Calculated properties

We ran DD-RSH-CAM on F2LiO4Sb3 (space group Amm2, no. 38) and found that its calculated smallest valence-to-conduction band gap at the same k-point is 4.592 eV.

We ran r2SCAN0 on InAlSb2 (space group P3m1) (-0.75% biaxial strain in the (0001) plane) and found that its calculated smallest valence-to-conduction band gap at the same k-point is 1.975 eV.

We ran GGA-PBEsol on Al4GaN5 (space group R3m, no. 160) (at 8 GPa) and found that its calculated smallest valence-to-conduction band gap at the same k-point is 3.404 eV.

We ran HSE06 hybrid DFT on Zr2Pt2GaSb (space group I-42d) (+1.6% uniaxial strain along [110]) and found that its calculated smallest valence-to-conduction band gap at the same k-point is 1.327 eV.

We ran GGA-PBEsol on C4Hf2SiTi (space group P3m1, no. 156) and found that its calculated smallest valence-to-conduction band gap at the same k-point is 0.969 eV.

When Al2As2InP (space group I-4m2, no. 119) (-2% uniaxial strain along [110]) is calculated with mBJ, the calculated smallest valence-to-conduction band gap at the same k-point is 1.975 eV.

We ran GW (G0W0@PBEsol) on Al3In4P6Sb (space group Cm, no. 8) and found that its calculated smallest valence-to-conduction band gap at the same k-point is 1.691 eV.

We ran DD-RSH-CAM on AsBiCa2Mg (space group Cmc2_1, no. 36) and found that its calculated smallest valence-to-conduction band gap at the same k-point is 1.549 eV.

We ran MN15 on Al2SrTe4 (space group P4/nbm, no. 125) (-2% biaxial strain in the (110) plane) and found that its calculated smallest valence-to-conduction band gap at the same k-point is 3.418 eV.

When K2NiF4-type rubidium tetrafluorozincate is calculated with LDA+SOC, the calculated smallest valence-to-conduction band gap at the same k-point is 5.306 eV.

We ran DD-RSH-CAM on Na2BeGeSe3S (space group P1) (-0.75% biaxial strain in the (001) plane) and found that its calculated smallest valence-to-conduction band gap at the same k-point is 3.857 eV.

We ran HSE06 hybrid DFT on Cs2O2S2W (space group C2/c, no. 15) (-1.5% biaxial strain in the (001) plane) and found that its calculated smallest valence-to-conduction band gap at the same k-point is 3.815 eV.

When AuLa2LiO2Te2 (space group P-4m2, no. 115) (+1.5% biaxial strain in the (001) plane, other dimensions held) is calculated with MS-B86bl, the calculated smallest valence-to-conduction band gap at the same k-point is 1.357 eV.

We ran HSE06 hybrid DFT on Ag2BO4Sc (space group I-4, no. 82) (+2.4% shear strain between [100] and [001]) and found that its calculated smallest valence-to-conduction band gap at the same k-point is 2.929 eV.

We ran LC-ωPBE on ZnAlAsS (space group R3m) (-2.4% biaxial strain in the (0001) plane) and found that its calculated smallest valence-to-conduction band gap at the same k-point is 6.980 eV.

We ran HISS on H4In3Se4Tl (space group P1, no. 1) (on the lattice of TlIn3H4S4) and found that its calculated smallest valence-to-conduction band gap at the same k-point is 2.770 eV.